Calculated properties

Task: estimate the r2SCAN meta-GGA result for a Ga atom (with a share of the trapped electrons; neighbours O at 1.86, 1.93 and 1.94 Å; nearest metal Ga at 2.51 Å; 2.6 Å from the defect) at interstitial H (charge -1; as a hydroxyl; nearest metals Zn at 2.5 Å, Ga at 2.5 Å, Ga at 2.5 Å, Ga at 2.6 Å and Ga at 2.8 Å) in a-Ga-Zn-O (cation ratio Ga:Zn = 5:1) (remark: a learned potential made the glass; metals trap two of the electrons; includes a lasting rearrangement of the glass).
Answer: gain of s electrons in the atom's sphere (relative to the same atom without the defect) 0.09